Ti2Pt [I4/mmm] | r2SCAN+rVV10 | density of states within about 0.4 eV of the Fermi energy 0.636 states/eV per atom
Mo3Co3Al2 [R32], (10-10) surface, 4.0 Å film | HSE06 | computed E_gap 0.00 eV
Ga2S2Te [I41md], Ga-site C, substitution level 1/16 | HSEsol | computed widest gap in the density of states around E_F 1.124 eV | computed E_gap (HOMO-LUMO) 1.124 eV | total magnetic moment per cell 1 μB | largest atomic spin magnetic moment 0.273 μB
ZrIBr [Cm] | HSE06+D3(BJ) | computed E_gap 0.77 eV
cesium selenide (Cs2Se), thin film exposing the (010) face, approx. thickness 10 Å, Tl instead of the outermost Cs | PBEsol | electron affinity 2.41 eV
ordered YTe0.5Se0.5 [P63/mmc], Se-site P, substitution level 1/8 | HSE06 | ΔE_sub -0.38 eV
hafnium disulfide (HfS2) [R-3m], isolated sheet, 3-layer | evGW0@PBEsol | computed smallest direct gap 3.334 eV
SnGe13 [Imm2], neutral Ge vacancy (site 2 of 7), 28-atom cell | r²SCAN | average displacement of first-nearest-neighbor atoms away from the defect site -0.435 Å | maximum host-atom displacement 1.379 Å
In4Ga3BP8 [P2], Si substituting for Ga (site 2 of 3), 1 in 6 | HSE06 | computed widest gap in the density of states around E_F 1.200 eV | computed E_gap (HOMO-LUMO) 0.000 eV
palladium platinum arsenide PdPtAs4 [P21/c], (001) facet, thickness t = 9.0 Å | r²SCAN | work function φ 5.13 eV
barium indium germanide Ba3In2Ge4 [C2/m] | PBEsol | density of states within about 0.2 eV of the Fermi energy 0.158 states/eV per atom | modulus of rigidity (Hill average) 26.31 GPa | aggregate Young's modulus Y (VRH) 65.84 GPa | ν_H 0.251 | polycrystalline longitudinal sound velocity 3.596 km/s | S-wave velocity of the polycrystalline material 2.073 km/s
Ti2MoCo intermetallic [Fm-3m], Ti-site Sc, substitution level 1/16 | HSE06 | ΔE_sub 1.16 eV
ordered Cd0.2Hg0.6Zn0.2Te(100) surface [Imm2], thickness t = 9.1 Å | HSE06 | computed smallest direct gap 1.450 eV
tantalum cobalt boride TaCo2B4 [Immm], neutral O interstitial, 35-atom simulation cell, with respect to the elemental phases | r²SCAN | defect formation enthalpy ΔH_f 3.47 eV
gold aluminum sulfide AuAlS2 [P42/m], (101) facet, thickness t = 12.5 Å | WC | ionization potential (IP) 6.02 eV
Hf5Fe4Ga [P4/mmm], (101) surface, 9.2 Å film | r²SCAN (remark: doubtful) | work function φ 3.80 eV